DFT results

F on O's site in Cd3(BO3)2 (Pnnm) was studied in a hydrogen-like model (on r2SCAN's band mass) (remark: a hydrogen-like estimate), where its HSE06 depth of the F donor level below the CBM equals 0.06 eV and its deepest defect energy level above the VBM or below the CBM, whichever is closer (DFT-HSE06) equals 0.06 eV.
F substituting for O (F_O) in samarium digermanate pyrochlore was studied in a hydrogen-like model (on r2SCAN+rVV10's band mass) (remark: a hydrogen-like estimate; 4f levels left out), where its HSE06 depth of the F donor level below the CBM equals 0.01 eV and its deepest defect energy level above the VBM or below the CBM, whichever is closer (DFT-HSE06) equals 0.01 eV.